## Cl on O's site in amorphous InGaZnO4 of low density (4.75 g/cm³), at an O site originally bonded to Ga at 1.88 Å, In at 2.10 Å, In at 2.22 Å, Zn at 2.48 Å, Fermi level at the conduction band minimum, against ½Cl2 and ½O2
HISS results
remark: a learned potential made the glass; not checked against measurements; one site in one model; may include the glass's own relaxation; includes a lasting rearrangement of the glass
formation energy of the defect in the -1 charge state: 1.91 eV

## MoH2 adsorbed on the Mo (321) facet
r²SCAN+rVV10//rev-vdW-DF2 results
remark: the same calculation in rev-vdW-DF2 missed its lab check
reaction energy for formation from Mo(s) and H2(g): -0.99 eV

## cyclo[CCCCH(O)CH] adsorbed on Ru(10-15)
rev-vdW-DF2 results
remark: this method missed its lab check
formation energy w.r.t. H2O(g) + CH4(g) + H2(g): 5.67 eV

## CH2CH2CHC adsorbed on Rh(211)
r²SCAN+rVV10//rev-vdW-DF2 results
remark: the same calculation in rev-vdW-DF2 missed its lab check; the slab's lower magnetic state isn't used
E_form using CH4 gas and H2 gas as references: 3.13 eV